{"compound": "VS2", "system": "2D slab", "method": "LDA", "density of states within about 0.2 eV of the Fermi level [states/eV per atom]": 0.965, "largest spin moment on one atom [μB]": 0.000}
{"compound": "GeSb2S4", "system": "2D slab, two monolayers stacked with a 180° twist, sulfur above deeper-lying sulfur", "method": "MS2", "density of states within about 0.2 eV of the Fermi level [states/eV per atom]": 0.098}
{"compound": "VTeSe", "system": "2D slab, bilayer, 180° twist, Se above a hollow site", "method": "vdW-DF", "remark": "doubtful", "density of states within about 0.2 eV of the Fermi level [states/eV per atom]": 0.282, "spin polarisation near the Fermi level [%]": -37.70}
{"compound": "NbSe2", "system": "2D slab, bilayer, 180° twist, Se above a hollow site", "method": "LDA", "density of states within about 0.2 eV of the Fermi level [states/eV per atom]": 0.843, "binding energy of the two layers [J/m²]": 0.354}
{"compound": "TaS2", "system": "2D slab", "method": "GGA-PBEsol", "density of states within about 0.2 eV of the Fermi level [states/eV per atom]": 0.741}
{"compound": "ZrTe2", "system": "2D slab", "method": "GGA-PBE", "density of states within about 0.2 eV of the Fermi level [states/eV per atom]": 0.333}
{"compound": "TiSe2", "system": "2D slab, 180°-twisted bilayer, Se-on-Ti stacking", "method": "GGA-PBE", "density of states within about 0.2 eV of the Fermi level [states/eV per atom]": 0.302}
{"compound": "NbOS", "system": "2D slab", "method": "LDA", "density of states within about 0.2 eV of the Fermi level [states/eV per atom]": 1.192}
{"compound": "InPN2", "system": "2D slab", "method": "r²SCAN", "density of states within about 0.2 eV of the Fermi level [states/eV per atom]": 0.201}
{"compound": "NbS2", "system": "sheet, two layers, parallel, S over S", "method": "r2SCAN+rVV10", "density of states within about 0.2 eV of the Fermi level [states/eV per atom]": 0.866, "binding energy of the two layers [J/m²]": 0.226}
{"compound": "CuAl2S4", "system": "2D slab, bilayer, one layer rotated by 180°, S directly above S", "method": "r2SCAN+D3(BJ)", "density of states within about 0.2 eV of the Fermi level [states/eV per atom]": 0.267}
{"compound": "MnS2", "system": "2D slab", "method": "GGA-PBEsol", "remark": "not the ground state", "density of states within about 0.2 eV of the Fermi level [states/eV per atom]": 0.359, "spin polarisation near the Fermi level [%]": -24.65, "largest spin moment on one atom [μB]": 2.724}